Computed values

1. Ga2TeSe (P63mc), neutral Ga vacancy (next to 1 Ga and 3 Se), 72-atom cell: r2SCAN+D3(BJ) mean outward shift of the defect site's first shell of neighbours -0.397 Å, largest shift of a host atom 0.963 Å
2. Al5Ni3 (C2/m), neutral v_{Ni} (site 1 of 2), 32-site supercell: DFT-PBEsol mean outward shift of the defect site's first shell of neighbours 0.008 Å, largest shift of a host atom 0.109 Å
3. NbS3SeW (P3m1), neutral Se_{S} (site 1 of 3), 24-site supercell: PBE+D3(BJ) mean outward shift of the defect site's first shell of neighbours 0.027 Å, largest shift of a host atom 0.027 Å
4. ordered AlP0.25As0.75 (Pmm2), neutral P_{As} (site 1 of 2), 32-site supercell: DFT-r2SCAN mean outward shift of the defect site's first shell of neighbours -0.060 Å, largest shift of a host atom 0.062 Å
5. Nb2Ru9Ta (P4/mmm), neutral Ta_{Nb}, 24-site supercell: DFT-PBE mean outward shift of the defect site's first shell of neighbours 0.000 Å, largest shift of a host atom 0.005 Å
6. ordered Ga0.25Al0.75N (P3m1), neutral v_{Ga}, biaxially strained by +3% in the (0001) plane, cell of 32 atoms: DFT-PBEsol mean outward shift of the defect site's first shell of neighbours 0.196 Å, largest shift of a host atom 0.198 Å
7. Mg2TiGeO6 (R3), neutral Mg-on-Ge antisite, 40-atom cell: DFT-PBEsol mean outward shift of the defect site's first shell of neighbours 0.134 Å, largest shift of a host atom 0.167 Å
8. Pb6SSe3Te2 (Pm), neutral S_{Pb} (site 2 of 6), 24-site supercell: DFT-PBEsol mean outward shift of the defect site's first shell of neighbours 0.080 Å, largest shift of a host atom 0.246 Å
9. Ni3S4 (I4_1/amd), neutral v_{Ni} (4-fold site), 28-site supercell: DFT-r2SCAN mean outward shift of the defect site's first shell of neighbours 0.060 Å, largest shift of a host atom 0.062 Å
10. GePdPtSi (Pm), neutral v_{Si} (next to 2 Pd and 4 Pt), 32-site supercell: DFT (LDA) mean outward shift of the defect site's first shell of neighbours 0.048 Å, largest shift of a host atom 0.157 Å
11. GePbRh6 (P-6m2), neutral v_{Rh} (site 2 of 2), 24-site supercell: DFT-PBE mean outward shift of the defect site's first shell of neighbours -0.020 Å, largest shift of a host atom 0.213 Å
12. rhombohedral BiFeO3 (R3c), neutral Bi vacancy, 30-atom cell: DFT-PBE mean outward shift of the defect site's first shell of neighbours 0.248 Å, largest shift of a host atom 0.372 Å